Calculated properties

Within r2SCAN+rVV10, antipolar orthorhombic (Pbca) ZrO2 with Si on 12.5% of the cation sites, with the dopants filling adjacent cation planes in turn, normal to the polar phase's a axis (Zr28Si4O64 periodic cell, no epitaxial constraint, relaxed lattice) (remark: not checked against measurements) is found to have a total energy difference with respect to the polar Pca2_1 polymorph of 46.9 meV per formula unit.

Within a mean-field microkinetic model on rev-vdW-DF2 (worse than guessing on published processes), Ir deposition on an Ir(111) substrate by thermal ALD with sequential exposures to IrCl(CO)3 and then O3 (doses: 10 Pa for 2 s then 100 Pa for 10 s, with 5 s purges) (remark: this model missed its lab check; the model has no sink for the precursor's carbon, so any that stays limits growth; saturation is unsure, as dense layers rebuild the surface; no growth of Ir, with solid IrO2 favoured; that may be false, as this functional puts deposition too far uphill) is found to have a net per-cycle Ir growth at 100 °C of 0.00 atoms/nm² and a net per-cycle Ir growth at 200 °C of 0.00 atoms/nm².

Within ωB97M-V//ωB97X-D3(BJ), electron-attachment-induced H2O loss from gas-phase WOCl4(OH2) giving WOCl4⁻ (remark: not checked against measurements) is found to have a thermochemical threshold at 0 K of -3.21 eV.

Within rev-vdW-DF2//r2SCAN+rVV10, the reaction Y(py)* + 3 F* → Y vacancy + YF3(py)(g) (py = pyridine) at a top Y atom (originally bonded to 8 F) on (010) YF3 (1.66 nm² supercell) (remark: not checked against measurements) is found to have an energy required for desorption of the etch product of 5.17 eV.

The etch step (*N)SiF3 + HF(g) → *NH + SiF4(g) (HF breaking the last Si-N back bond; once the site has reacted with 2 HF) on amorphous Si3N4 terminated with 4.3 F atoms and 4.3 NH groups per nm² (four-coordinate Si site, Si-F = 1.57/1.58/1.58 Å and Si-N = 1.67 Å in the initial state, 1.67 Å bond dissociates, 1.16 nm² periodic cell) was studied in HSE06-D3(BJ)//r2SCAN+rVV10 (remark: r2SCAN+rVV10 missed its lab check on barriers; its edge-sharing tetrahedra may be unusually reactive; one patch of a glass that a learned potential made; one site of one small amorphous model; the surface is metastable, as it has a lower form), where its E_act (adsorbed reactants → TS) equals 1.00 eV, its transition-state energy minus the sum of the isolated reactant energies equals 0.73 eV and its reverse barrier height measured from the adsorbed product state equals 1.37 eV.

Within TASK on r2SCAN+rVV10 geometries, vanadium-doped 2H-WS2 (P63/mmc) at a doping level of 3.7×10²⁰ atoms/cm³ (2% W-site substitution) (bulk layered material, ordered neutral dopants, lattice constants fixed at pristine r2SCAN+rVV10 values, SOC neglected) (remark: not checked against measurements) is found to have a band velocity at E_F normalised to the undoped value after correction for band folding by the dopant array of 0.98, a spectral weight of the unfolded band at the Fermi surface of 84 %, a site-projected band weight on V (Fermi surface) of 8.6 % and a fraction of the band on the replaced host atom prior to doping, at the Fermi surface of 1.3 %.

thermal ALD of CuAl2 on Al-terminated θ-CuAl2(001) from Cu(P(CH3)3)(acac), then Al(CH3)3 (doses: 10 Pa for 2 s then 100 Pa for 10 s, with 5 s purges, acac: acetylacetonate) was studied in a mean-field microkinetic model on RPBE//rev-vdW-DF2 (worse than guessing on published processes) (remark: this model missed its lab check; the precursor already loosens a ligand as it lands; the model has no sink for the precursor's carbon, so any that stays limits growth; saturation is unsure, as dense layers rebuild the surface; no growth of CuAl2, with solid Al2O3 favoured; that may be false, as this functional puts deposition too far uphill; the co-reactant alone keeps depositing its own metal; not yet steady), where its net per-cycle Al growth at 300 °C equals 0.24 atoms/nm² and its net per-cycle Cu growth at 300 °C equals 0.00 atoms/nm².

a single C-for-Ta substitution 3.3 Å under the terminating Si plane of TaSi2(10-12) (relaxed C position: off-site) was studied in BEEF-vdW on rescaled rev-vdW-DF2 geometries (remark: the same calculation in rev-vdW-DF2 missed its lab check on pure metals; a host atom moved far off its site), where its ΔE_sub for C replacing Ta, with μ(C) = E(CH4, gas) − 2 E(H2, gas) and μ(Ta) = E(solid Ta) per atom equals 5.68 eV.

Within ωB97X-D3(BJ), the gas-phase reaction Si(CH3)3(N(CH3)2) + Si(OH)2(OSiH3)2 → Si(CH3)3(OSi(OH)(OSiH3)2) + HN(CH3)2 (second reactant: a molecular model of a geminal silanol; surface modeled: silica) is found to have an entropy of activation at 298 K and 1 bar (singlet pathway, from separated reactants) of -232.3 J/(mol K) and a zero-point energy correction to the activation enthalpy from separated reactants (singlet pathway) of 15.4 kJ/mol.

Within transition-state theory on HSE06-D3(BJ)//r2SCAN+rVV10, the reaction O-H* + MoO2Cl2 → O-MoO2Cl* + HCl at a full inhibitor layer of (dimethylamino)trimethylsilane (bound by SiMe3(NMe2) + H* → SiC3H9* + C2H7N; 2.7 per nm²) on a-MoO3 surface (4.1 OH nm⁻²) representing the native oxide of molybdenum (A = 1.46 nm², P = 10 Pa) (remark: not checked against measurements; a surface atom is drawn up, over an unknown barrier; from a constrained structure, not a true saddle; one patch of a glass that a learned potential made; the products lie above the transition state; with estimated vibrations) is found to have an Arrhenius activation energy E_a with the adsorbed state as initial state, T = 400 °C of 0.32 eV, a log10 of the first-order rate constant for reaction of the adsorbed species, in s⁻¹, at 400 °C of 10.8 and a lg of the reactive collision probability at the surface at 400 °C of -4.1.

a free-standing (110) slab of monoclinic (P21/c) ZrO2 with 8 cation layers (-3% in-plane biaxial strain, unpassivated) was studied in one-shot HSE06 on r2SCAN+rVV10 orbitals and geometries (remark: this method missed its lab check; the k-mesh can miss a band edge), where its mean bulk-based ionization potential (IP) of the top and bottom surfaces equals 7.05 eV.

Within hybrid DFT (HSE06), N on O's site next to N on O's site in beta-Ga2O3 (C2/m) (charge +1, spin 1/2, on the O site with 3 Ga at a mean 1.87 Å and the O site with 3 Ga at a mean 1.87 Å, about C2h symmetry, nucleus: Ga with 5 O at 1.90 to 2.08 Å and 1 N at 2.30 Å, 2.3 Å from the atom with the most spin, mean of 2 alike) (remark: this charge is never the stable one) is found to have a C_Q(⁶⁹Ga) of 19.3 MHz, an EFG asymmetry parameter η of 0.59, a Voronoi atomic spin population ρ of 0.028 electrons, a spin-up minus spin-down s occupation in the atom's PAW sphere of 0.004 electrons, a l = 1 component of the spin population in the atom's PAW sphere of 0.011 electrons and a N_d↑ − N_d↓ in the atom's PAW sphere of 0.010 electrons.